1. gas-phase dissociative electron attachment e⁻ + HfCl3(NHMe) → HfCl2(NHMe)⁻ + Cl: B2GP-PLYP-D3(BJ)//ωB97X-D3(BJ) (remark: not checked against measurements) thermochemical threshold at 0 K 4.44 eV
2. the gas-phase dissociative ionization e⁻ + IrCp(CNMe) → Ir(CNMe) + Cp⁺ + 2 e⁻, CNMe: methyl isocyanide: r2SCAN-D4//ωB97X-D3(BJ) (remark: not checked against measurements; a ground state's spin is unsure) thermochemical threshold at 0 K 11.36 eV
3. GeF3⁺ + F + 2e⁻ channel in electron ionization of gaseous GeF4: B2GP-PLYP-D3(BJ)//ωB97X-D3(BJ) (remark: not checked against measurements) thermochemical threshold at 0 K 15.36 eV
4. gas-phase dissociative electron attachment e⁻ + Hf(OEt)4 → Hf(OEt)3 + OEt⁻: PBE0-D3(BJ)//ωB97X-D3(BJ) (remark: not checked against measurements) thermochemical threshold at 0 K 3.40 eV
5. gas-phase dissociative ionization e⁻ + Ta(vinyl)F4 → Ta(vinyl)F3 + F⁺ + 2 e⁻: B2GP-PLYP-D3(BJ)//ωB97X-D3(BJ) (remark: not checked against measurements) thermochemical threshold at 0 K 23.50 eV
6. AlCl⁺ + F + 2e⁻ channel in electron ionization of gaseous AlFCl: ωB97M-V//ωB97X-D3(BJ) (remark: not checked against measurements) thermochemical threshold at 0 K 13.71 eV
7. the gas-phase dissociative electron attachment e⁻ + Me-amd → CH3NCNCH3 + CH3⁻, parent molecule: the neutral radical of the N,N'-dimethylacetamidinato ligand: PBE0-D3(BJ)//ωB97X-D3(BJ) (remark: not checked against measurements) thermochemical threshold at 0 K 1.28 eV
8. gas-phase dissociative ionization e⁻ + MgCl(NMe2) → Mg(NMe2) + Cl⁺ + 2 e⁻: r2SCAN-D4//ωB97X-D3(BJ) (remark: not checked against measurements) thermochemical threshold at 0 K 17.77 eV
9. the gas-phase dissociative electron attachment e⁻ + GaCl(PH3) → Ga(PH3)⁻ + Cl: PBE0-D3(BJ)//ωB97X-D3(BJ) (remark: not checked against measurements) thermochemical threshold at 0 K 4.18 eV
10. the gas-phase ion-pair formation e⁻ + SnF2(OH) → SnF2⁺ + OH⁻ + e⁻: CCSD(T)//ωB97X-D3(BJ) (remark: not checked against measurements) thermochemical threshold at 0 K 10.96 eV
11. InCl2⁺ + F + 2e⁻ channel in electron ionization of gaseous InFCl2: B2GP-PLYP-D3(BJ)//ωB97X-D3(BJ) (remark: not checked against measurements) thermochemical threshold at 0 K 12.54 eV
12. GaH⁻ formation through loss of neutral H2O in DEA to gaseous GaH(OH2): ωB97M-V//ωB97X-D3(BJ) (remark: not checked against measurements) thermochemical threshold at 0 K 0.21 eV
13. gas-phase ion-pair formation e⁻ + BBr3(py) → BBr2(py)⁺ + Br⁻ + e⁻, py: pyridine: PBE0-D3(BJ)//ωB97X-D3(BJ) (remark: not checked against measurements) thermochemical threshold at 0 K 5.79 eV
14. gas-phase dissociative electron attachment e⁻ + SiMe3(OCH2CF3) → SiMe3 + OCH2CF3⁻: B2GP-PLYP-D3(BJ)//ωB97X-D3(BJ) (remark: not checked against measurements) thermochemical threshold at 0 K 2.66 eV
15. ionizing collision of an electron with a free AuCl3 molecule producing AuCl2 + Cl⁺ + 2e: PBE0-D3(BJ)//ωB97X-D3(BJ) (remark: not checked against measurements) thermochemical threshold at 0 K 14.23 eV
16. dissociative electron capture by gaseous BH2(OH2) to form atomic hydrogen and BH(OH2)⁻ (a loose cluster of fragments): ωB97M-V//ωB97X-D3(BJ) (remark: not checked against measurements; the neutral has a lower form) thermochemical threshold at 0 K 0.10 eV
17. the gas-phase dissociative electron attachment e⁻ + WF4(NH2) → WF3(NH2) + F⁻: PBE0-D3(BJ)//ωB97X-D3(BJ) (remark: not checked against measurements) thermochemical threshold at 0 K 2.14 eV
18. electron-impact fragmentation of CF3CHF gas into a rearranged CF3CH⁺ cation and the atomic anion F⁻, parent molecule: 1,2,2,2-tetrafluoroethyl radical: r2SCAN-D4//ωB97X-D3(BJ) (remark: not checked against measurements) thermochemical threshold at 0 K 9.46 eV
19. the gas-phase dissociative electron attachment e⁻ + Sb(OEt)2 → Sb(OEt) + OEt⁻: PBE0-D3(BJ)//ωB97X-D3(BJ) (remark: not checked against measurements) thermochemical threshold at 0 K 1.22 eV
20. ionizing collision of an electron with a free MoBr2(CO)2 molecule producing MoBr(CO)2 + Br⁺ + 2e: B2GP-PLYP-D3(BJ)//ωB97X-D3(BJ) (remark: not checked against measurements; a ground state's spin is unsure) thermochemical threshold at 0 K 15.24 eV
21. the gas-phase ion-pair formation e⁻ + WEtCl5 → WEtCl4⁺ + Cl⁻ + e⁻: ωB97M-V//ωB97X-D3(BJ) (remark: not checked against measurements) thermochemical threshold at 0 K 6.40 eV
22. the gas-phase dissociative ionization e⁻ + CrO2H(OiPr) → CrO2H⁺ (rearranged) + OiPr + 2 e⁻: ωB97M-V//ωB97X-D3(BJ) (remark: not checked against measurements; the double hybrid and the other functionals disagree) thermochemical threshold at 0 K 10.57 eV
23. reaction TaO(OH)3(g) + e⁻ → Ta(OH)3⁻(g) + O(g): CCSD(T)//ωB97X-D3(BJ) (remark: not checked against measurements) thermochemical threshold at 0 K 8.02 eV
24. electron-attachment-induced cleavage of vapor-phase SeCl4 into neutral SeCl3 and the atomic chlorine anion: ωB97M-V//ωB97X-D3(BJ) (remark: not checked against measurements) thermochemical threshold at 0 K -1.74 eV